Calculated properties

At the r2SCAN level, rhombohedral YPdAu₄ (R3m) shows an elastic constant (C11) of 194 GPa, an elastic constant (C12) of 119 GPa, an elastic constant (C13) of 101 GPa, an elastic constant (C33) of 180 GPa, an elastic constant (C44) of 31.9 GPa and an elastic constant (C14) of 18.4 GPa.